First-principles data

Compound  System  Functional  Remark  Result
non-crystalline Si4O5N2  one CH4 molecule, at one cell's lowest site, centred 3.21 Å from the nearest atom of the undisturbed glass, closest contact H to O 2.49 Å, at rest  r2SCAN+rVV10  a learned potential made the glass  7th largest harmonic wavenumber of the guest species with the host immobilized 1320 cm-1; 8th largest harmonic wavenumber of the guest species with the host immobilized 1310 cm-1; 9th largest harmonic wavenumber of the guest species with the host immobilized 1310 cm-1; 10th largest harmonic wavenumber of the guest species with the host immobilized 250 cm-1; 11th largest harmonic wavenumber of the guest species with the host immobilized 200 cm-1; 12th largest harmonic wavenumber of the guest species with the host immobilized 150 cm-1
w-AlN with 16.7% In on the cation sublattice, ordered as complete columns parallel to c  stress-free, Al40In8N48 cell  r2SCAN  the same calculation in r2SCAN+rVV10 missed its lab check  ordinary component of the high-frequency dielectric tensor, E ⊥ c 4.58; extraordinary component of the high-frequency dielectric tensor, E ∥ c 4.77
polar orthorhombic (Pca21) ZrO2 with Al on 12.5% of the cation sites and compensating vacancies on 3.12% of the O sites, with the dopants filling adjacent cation planes in turn, normal to the polar phase's a axis  stress-free, Zr28Al4O62 cell  HSE06  not checked against measurements; the polar phase is strongly distorted; the cell is held, and may deform if free  mean high-frequency relative permittivity 4.47
clean AlN(000-1)-(2×2) surface with Al adatoms  reaction NH3(g) → NH2* + H* (dissociative adsorption; NH2 goes to the Al adatom and H to the N rest atom) at an adatom and the nearest rest atom (bare Al and bare N), 1.00 nm² cell  ωB97M-V//r2SCAN+rVV10  r2SCAN+rVV10 missed its lab check on barriers  activation barrier from the adsorbed state 0.49 eV; apparent activation energy (TS relative to the separated reactants) -1.40 eV; Ea,rev 1.86 eV